With r²SCAN, we obtain for Cu3Ca2Si5 (space group P-4m2) a volume of 16.4 Å³ per atom.
With r2SCAN+U, we obtain for Mo2Gd2O7 (space group I41/a) a volume of 12.7 Å³ per atom.
Calculations on Fe6Ga2C (space group P4/mmm) with r²SCAN yield an E_form of -0.01 eV atom⁻¹.
Calculations on PbK2O3 (space group Cmc21) with r2SCANh, of the electrons alone, at long wavelengths yield a double refraction of 0.246 and a RI of 1.805.
With HSE, we obtain for In2CuAgTe2Se2 (space group C2) a calculated minimum direct energy gap of 0.78 eV and a calculated E_g (with SOC) of 0.61 eV.
With r²SCAN, we obtain for cubic Laves phase Mo2Hf a magnetic moment of 0.00 μB/atom.
With r2SCAN+rVV10, we obtain for Ti5Bi4Sr2O18 (space group P1) a density of 7.06 g/cm3, a decomposition energy ΔE_d (compound minus competing phases) of 5 meV/atom and a cohesive energy of 5.86 eV atom⁻¹.
With r²SCAN, we obtain for Ga12PtTb4 (space group Im-3m) a density of 8.80 g/cm3, a decomposition energy ΔE_d (compound minus competing phases) of -7 meV/atom and a N(E_F) of 0.19 per eV per atom.
With r2SCAN+rVV10, we obtain for spinel SnInCuS4 (001) (space group Imma) a surface formation energy of 0.56 J/m².
Calculations on Sn2Fe13 (1-21) (space group P-1) with r²SCAN yield a surface formation energy of 1.89 J/m².
Calculations on Ru3TiO8 (010) (space group Immm) with r²SCAN yield a work function Φ of 5.96 eV.
Calculations on the (0001) surface of Ni3AlO6 (space group P-3m1) with r²SCAN yield a surface formation energy of 0.86 J/m².
With r²SCAN, we obtain for the (0001) surface of Ca5Al5Sb (space group P-6m2) a surface formation energy of 0.48 J/m².
Calculations on Ga2Ca2Br (0001) (space group P63/mmc) with r2SCAN+rVV10 yield a surface formation energy of 0.47 J/m².
Calculations on beta′-As2Te3 with r2SCAN+D4 with independent particles and HSE06's gap, at long wavelengths yield a Δn(ω→0) in the IPA of 0.864 and a static refractive index in the independent-particle approximation of 6.11. Experiment gives As2Te3 (phase not stated) a refractive index of 3.8 (film, wavelength 1-8 um).
Calculations on Ag2InGaSe4 (space group I-4) (start: r²SCAN, carriers: electrons) with G0W0 from r2SCAN, with spin-orbit coupling where it matters, averaged at 300 K, over all directions yield a mean G₀W₀ electron effective mass of 0.112 m_0.
Calculations on zircon-type VLuO4 with HSE yield a 300 K lattice thermal conductivity (LTC) along a from the Peierls–Boltzmann equation using HSE06 of 5.97 W m-1 K-1, a BTE-calculated LTC along the b axis at 300 K using HSE06 of 5.97 W m-1 K-1, a lattice thermal cond. κ_latt ∥ c (T = 300 K, HSE06, Boltzmann eq.) of 7.39 W m-1 K-1, a phonon mean-free-path at a normalised accumulated thermal conductivity of 0.5 at 300 K (Peierls–Boltzmann equation, HSE06) of 26.5 nm, an isotropic average of κ_l at 300 K in the absence of isotopic disorder (HSE06 Boltzmann transport calculation) of 6.45 W m-1 K-1 and a 4ph share of the total scattering rate of heat-carrying phonons at 300 K (HSE06 phonon BTE) of 7.0 %. When VLuO4 (I41/amd) is measured, the thermal conductivity is 8 W/(m K) (single crystal, along c, undoped, approximate literature average) and the thermal conductivity is 9.77 W/(m K) (zircon type, along c).
With GGA-PBEsol, we obtain for half-Heusler SnAuMg (space group F-43m) (wavelength: 633, thickness: 10) a smallest eigenvalue of the plasma frequency tensor of 6.63 eV, a second-highest principal plasma energy divided by the highest of 1, a width of the hyperbolic energy window of 0.00 eV and a difference in reflectivity between polarization directions at a wavelength of 633 nm of 0 points.
With r²SCAN, we obtain for ordered Mg0.25Hg0.25Zn0.5S (space group I-42m) an E_form of -0.94 eV atom⁻¹.
With r²SCAN, we obtain for AgHg2AlTe4 (space group I-4) an electronic part of the relative permittivity at the r²SCAN level of 10.77.
With r²SCAN, we obtain for MgSi2 (310) (space group P4332) a surface formation energy of 0.40 J/m².
With r²SCAN, we obtain for PbZr2Tm (space group Cmcm) a bulk modulus of 79 GPa.
Calculations on Cu3TiTe4 (space group P-43m) with r²SCAN yield a mean interband contribution to Im ε between 800 and 2500 nm of 3.3, a ⟨σ_abs⟩/V over the 700–1350 nm band for a small sphere in H₂O of 4.3 μm² per μm³ and a ⟨σ_abs⟩/V over the 400–700 nm band for a small sphere in H₂O of 11.4 μm² per μm³.
With G0W0 from r2SCAN, we obtain for Mg3TeO6 (space group R-3) (start: r²SCAN) a smallest vertical quasi-particle gap at the G₀W₀ level with an r²SCAN reference of 6.68 eV and a minimum direct gap minus fundamental gap from G0W0 on top of r2SCAN of 0.24 eV.
With r2SCAN with independent particles and HSE06's gap, we obtain for GdAl22O34 (space group P-1) an ε_∞ (IPA) of 2.81, a photovoltaic efficiency limit for an absorber thickness of 30 nm of 1.39 % and an α at λ = 589 nm of 0.00 per μm.
With DD-r2SCANH with spin-orbit coupling, we obtain for ScCuSeS (space group P3m1) a DD-r2SCANH minimum direct gap minus fundamental gap of 0.55 eV.
Calculations on Y2Rh3Ga5 (space group Ibam) with isotropic Eliashberg theory in r2SCAN yield a T_c (isotropic Migdal–Eliashberg) of 0.0 K.
Calculations on AlIn2P3 (space group I-4m2) with r²SCAN yield an electronic part of the relative permittivity at the r²SCAN level of 8.73.
Calculations on CuNi2Ca2 (space group Immm) with r2SCAN+rVV10 yield a modulus of rigidity (G) of 34 GPa and a Young's modulus of 87 GPa.
With r²SCAN, we obtain for In2Ca3O6 (space group Pbam) a volume of 13.3 Å³ per atom.
With r²SCAN, we obtain for the (210) surface of Mg2SeS (space group Pna21) a surface formation energy of 0.57 J/m².
Calculations on NbHfP (space group Pnma) with r²SCAN yield a volume of 16.7 Å³ per atom.